Simulation summary

| Crystal | Symmetry | Case | Theory | Remark | Result |
|---|---|---|---|---|---|
| MgO | Fm-3m | interstitial H, charge -1, Td symmetry | RPBE at r²SCAN's lattice | - | average H–Mg bond length over 4 bonds to the defect H 1.764 angstrom |
| a-InGaZnO$_{4}$ (cooling rate 270 K/ps) | - | H atom (neighbours Ga at 1.51 Å (which has 3 O); nearest O at 2.24 and 2.64 Å) at an O vacancy holding one H (charge -1; as H on metal; the missing O was bonded to 2 In and 1 Ga; nearest metals Zn at 1.7 Å, In at 2.0 Å, In at 2.5 Å, Zn at 3.0 Å and Ga at 3.5 Å) | DFT (r2SCAN) | such values missed their lab check, which had only other elements; a learned potential made the glass; it may ionize in a larger cell; metals trap two of the electrons, and in HSE06 such forms are almost never as stable as charge +1 | ²H C_Q 0.096 MHz; quadrupole asymmetry parameter η 0.05 |
| the gas-phase reaction La(acac)3 → La(acac)2 + acac | - | acac: acetylacetonato | a collision-limit estimate on ωB97M(2)//PBE0-D3(BJ) | not checked against measurements | log10(k∞,max/s⁻¹) at 200 °C -35.4; log10(k∞,max/s⁻¹) at 300 °C -25.6; log10(k∞,max/s⁻¹) at 400 °C -18.7 |
| gas-phase reaction SiH3(OiPr) → SiH4 + Me2CO | - | - | PBE0-D3(BJ) | not checked against measurements | one-step enthalpy of the transition state relative to the reactants at 298 K 265.9 kJ mol⁻¹; entropy of activation at 298 K and 1 bar (one step) -18 J/(mol K) |
| single Co atom adsorbed on clean TiC(100) | - | unreacted with the surface | r²SCAN+rVV10 | this method missed its lab check | E$_{b}$ = E$_{slab}$ + E$_{atom}$ − E$_{slab}$+atom 2.96 eV |
| Cl-terminated Ge(001)-(2×1) | - | reaction GeH2(g) + Cl* → GeH2Cl* (insertion in a surface bond) at a surface Ge atom, 2.56 nm² surface cell | r²SCAN+rVV10 | - | length of the newly formed Ge-Ge bond in the product 2.45 angstrom; Ge-Cl bond length of the newly formed bond in the product 2.14 angstrom |
| rutile TiO2 with 1 Sn for Ti in 8 formula units | - | (101) film clamped to the lattice of IrO2, space group P-1, the ideal rutile cell's axes | DFT (PBEsol) | the same calculation in r2SCAN+rVV10 missed its lab check; for one orientation of the dopants; r2SCAN+rVV10 missed a lab check of how strain shifts anatase's soft mode; undoped rutile TiO2 comes out much too soft | soft-mode frequency along the a axis 44 1/cm; soft TO mode frequency for E ∥ b 44 1/cm; ω$_{soft}$ (E ∥ c) 79 1/cm; relative weight of the soft mode in the phonon part of the permittivity (E ∥ a) 0.61; relative contribution of the soft mode to the lattice dielectric constant along b 0.43; proportion of the ionic dielectric response along c arising from the soft phonon 0.64 |
| elemental silicon | - | interstitial Sc, lowest-energy structure taken separately for each charge | DFT (r2SCAN) | the spin is unsure | V$_{rel}$ (q = 0) 11.2 Å^3; rate of change of formation energy with (001) in-plane biaxial tensile strain at charge 0 -86 meV/%; strain derivative of the defect formation energy under uniaxial tension along [110], charge state 0 -40 meV/% |
| a-SiCN:H (21 at.% H, Si$_{46}$N$_{32}$C$_{26}$H$_{28}$) | - | one CH4 molecule | transition-state theory on r²SCAN+rVV10 | not checked against measurements; the glass is a bond-switching model; for the intact gas, which may also react with the glass; uncertain by an order of magnitude or more; a real film may be far more permeable | log10 permeability in mol/(m s Pa) at 25 °C (dilute-gas limit, median of 5 cells) -67.1; log10 permeability in mol/(m s Pa) at 200 °C (dilute-gas limit, median of 5 cells) -48.1; log10 permeability in mol/(m s Pa) at 400 °C (dilute-gas limit, median of 5 cells) -38.5 |
| CH$_{3}$C(C)(CH$_{3}$)NH$_{2}$* → CH$_{3}$C(C)CH$_{3}$* + NH$_{2}$* on Ni(111) | - | - | rev-vdW-DF2 | - | d(C–N) at the transition state for the bond being cleaved 2.04 angstrom; modulus of the imaginary harmonic frequency of the transition structure on a rigid slab 456 1/cm; net Bader charge of the adsorbate at the transition state -0.43 e; ΔZPE‡ (forward) -0.11 eV |
| SiCl$_{2}$OC(CH$_{3}$)(CHC(CH$_{3}$)(O))* on mixed Co/Si-terminated CoSi(100) | - | - | RPBE//rev-vdW-DF2 | the same calculation in rev-vdW-DF2 missed its lab check | formation energy with respect to gaseous CH$_{4}$, H$_{2}$O, SiH$_{4}$, HCl and H$_{2}$ 3.60 eV |
| wurtzite GaN | P63mc | Ir on Ga's site, charge +2, no free-carrier scattering, 1e20 defects/cm³ | PBEsol (partly with r²SCAN force constants) + T-matrix and Boltzmann transport | the same calculation in r2SCAN missed its lab check on dopants that give free carriers; the defect's scattering is probably a little low; from a small supercell, whose images affect the defect strongly | average phonon-defect scattering rate at 1 THz 0.26 ns⁻¹; average phonon-defect scattering rate at 1.5 THz 2.3 ns⁻¹; average phonon-defect scattering rate at 2 THz 28 ns⁻¹; average phonon-defect scattering rate at 3 THz 120 ns⁻¹; average phonon-defect scattering rate at 4 THz 46 ns⁻¹; average phonon-defect scattering rate at 6 THz 64 ns⁻¹ |
| amorphous indium gallium oxide with an atomic In:Ga ratio of 1:1 | - | O atom (bonded to 1 In and 3 Ga; 3.07 Å from the defect) at an O vacancy holding one H (charge +1; as H on metal; the missing O was bonded to 3 In and 1 Ga; nearest metals Ga at 1.8 Å, In at 2.3 Å, In at 2.4 Å, Ga at 3.2 Å and In at 3.3 Å) | HSE06 on r²SCAN geometries | such values missed their lab check; a learned potential made the glass; the sign means little, as η is near 1 | ¹⁷O NMR quadrupolar coupling parameter C_Q -3.03 MHz |
| gaseous Rh(PF3)2⁺ | - | singlet, cation of: bis(trifluorophosphine)rhodium | ωB97X-D3(BJ) | - | Hirshfeld charge of the rhodium atom 0.37 e; Hirshfeld charge on each trifluorophosphine ligand 0.31 e |
| SiMe2Cl2 adsorbed on amorphous SiO2 with 4.1 OH per nm² | - | molecular adsorption, coverage 0.69 nm⁻² | r²SCAN+rVV10 | one small patch, and a learned potential made the glass; the surface is metastable, as it has a lower form | shortest hydrogen bond donated by surface O-H groups, H···Cl distance 2.38 angstrom; largest Si-Cl bond length change upon adsorption 0.030 angstrom |
| (0001) surface of β-Si$_{3}$N$_{4}$ with NH$_{2}$ and NH coverages of 6.0 and 6.0 nm⁻² | - | C atom (bonded to H, O and 2 C; one of 4 alike) of intact adsorbed Ti(OiPr)4, 0.67 nm⁻² coverage | HSE06 ΔSCF on r²SCAN+rVV10 geometries | not checked against measurements | core-level C 1s binding-energy shift (relative to C bonded to H, O and 2 C in gaseous Ti(OiPr)4) -1.21 eV |
| Mo(NH)I$_{3}$(a) + H(a) → Mo(NH)I$_{2}$(a) + HI(a) step on a β-Mo$_{2}$N(001) slab with both Mo and N in the terminating layer | - | - | harmonic transition-state theory on optB88-vdW//rev-vdW-DF2 | the same calculation in rev-vdW-DF2 missed its lab check on barriers; the program warned about an electronic state; close to its periodic image, so may depend on the cell's size; only an estimate, as no saddle converged | log10 k$_{fwd}$ (s⁻¹ per site, unit coverages) at 200 °C -12.1; log10 k$_{fwd}$ (s⁻¹ per site, unit coverages) at 300 °C -7.7; log10 k$_{fwd}$ (s⁻¹ per site, unit coverages) at 400 °C -4.6; log10(k$_{rev}$/s⁻¹) at 300 °C, per site at unit coverages 6.3 |
| orthorhombic ScRuSi | - | r2SCAN-optimized geometry with lattice parameters b < a < c | r²SCAN+SOC | - | Sharvin conductance per unit area through the (001) plane 0.514 ×10¹⁵ S/m²; Sharvin conductance per unit area through the (100) plane 0.371 ×10¹⁵ S/m²; Sharvin conductance per unit area through the (010) plane 0.657 ×10¹⁵ S/m²; Sharvin conductance per unit area through the (110) plane 0.590 ×10¹⁵ S/m²; Sharvin conductance per unit area through the (101) plane 0.465 ×10¹⁵ S/m²; Sharvin conductance per unit area through the (011) plane 0.642 ×10¹⁵ S/m² |
| polar orthorhombic (Pca21) HfO$_{2}$ | - | (111) film, ε$_{xx}$ = ε$_{yy}$ = +1%, lowest unconstrained switching pathway found, 32 f.u. switched | DFT-LDA | not checked against measurements | barrier height for polarization switching 59.1 meV per formula unit |
| amorphous In-Ga-Zn oxide (In:Ga:Zn = 2:1:2) | - | Zn atom (bonded to 4 O; 2.44 Å from the defect) at interstitial H (charge -1; as H on metal; nearest metals Zn at 1.8 Å, In at 1.9 Å, Zn at 2.4 Å, In at 3.3 Å and Zn at 3.4 Å) | LAK on r²SCAN geometries | such values missed their lab check; a learned potential made the glass; usually not the lowest form at this charge | QCC C_Q for Zn-67 19.1 MHz |
| wurtzite GaN co-doped with Mg (12.5% of cation sites) and Ge (12.5% of cation sites) | - | unstressed, disorder represented by a single Ga$_{36}$Mg$_{6}$Ge$_{6}$N$_{48}$ quasirandom cell | DFT (r2SCAN) | not checked against measurements | low-frequency dielectric constant for E ⊥ c, clamped cell 9.73; κ$_{33}$ (static, fixed strain) 10.75 |
| surface reaction CH$_{2}$OH_ads → CHOH_ads + H_ads on CoAl(110), Al/Co termination | - | - | optB88-vdW//rev-vdW-DF2 | not checked against measurements | ΔE$_{r}$ (each adsorbed species calculated separately) -0.31 eV |
| wurtzite AlN with Mg on 16.7% of the cation sites and Ta on 8.33% of the cation sites | - | (0001) film at -2% biaxial strain, one quasi-random Al36Mg8Ta4N48 cell, single domain | DFT (PBEsol) | not checked against measurements | C$_{11}$ 342 GPa; C$_{12}$ 152 GPa; C$_{13}$ 114 GPa; C$_{33}$ 315 GPa; C$_{44}$ 85 GPa |
| TiN(111) fully covered by NH groups sitting where the next N atoms would be | - | reaction N-H* + MoO2Cl2 → N-MoO2Cl* + HCl, 0.93 nm² supercell | rev-vdW-DF2//r²SCAN+rVV10 | r2SCAN+rVV10 missed its lab check on barriers; crowded by its periodic images; the adsorbed molecule is an ion | activation energy from the adsorbed state 1.17 eV |